First-principles data

r2SCAN predicts that a Ga atom (bonded to 4 O; 3.12 Å from the defect) at an O vacancy (charge +2; the missing O was bonded to 4 Ga; nearest metals Ga at 2.2 Å, Ga at 2.3 Å, Ga at 3.1 Å, Ga at 3.1 Å and Ga at 3.1 Å) in amorphous indium-gallium oxide (1:5 In:Ga) (remark: such values missed their lab check; a learned potential made the glass; includes a lasting rearrangement of the glass) has a ⁷¹Ga quadrupolar coupling constant C_Q of 21.7 MHz and an asymmetry parameter of the nuclear quadrupole interaction of 0.89.
HSE06 on r2SCAN geometries gives a Ga atom (bonded to 4 O; to 5 O without the defect; 2.34 Å from the defect) at an O vacancy (charge +2; the missing O was bonded to 4 Ga; nearest metals Ga at 2.0 Å, Ga at 2.1 Å, Ga at 2.3 Å, Ga at 2.4 Å and Ga at 3.6 Å) in amorphous gallium-zinc oxide (5:1 Ga:Zn) (remark: such values missed their lab check; a learned potential made the glass; the sign means little, as η is near 1) a ⁷¹Ga quadrupolar coupling constant C_Q of -9.5 MHz.
r2SCAN with semicore states predicts that a Ga atom (bonded to 4 O at 1.84 to 1.91 Å) in amorphous In-Ga-Zn-O (In:Ga:Zn = 1:4:1) (quenched sample no. 5, free of defects) (remark: such values missed their lab check; a learned potential made the glass) has a ⁷¹Ga quadrupolar coupling constant C_Q of -15.6 MHz.
LAK on r2SCAN geometries gives a Ga atom (bonded to 4 O; 2.95 Å from the defect) at an O vacancy holding one H (charge -1; as H on metal; the missing O was bonded to 2 Ga and 1 Zn; nearest metals Ga at 1.4 Å, Zn at 1.8 Å, Ga at 2.2 Å, Ga at 3.1 Å and Ga at 3.2 Å) in amorphous gallium-zinc oxide (2:1 Ga:Zn) (remark: such values missed their lab check; a learned potential made the glass; metals trap two of the electrons) a ⁷¹Ga quadrupolar coupling constant C_Q of 20.6 MHz.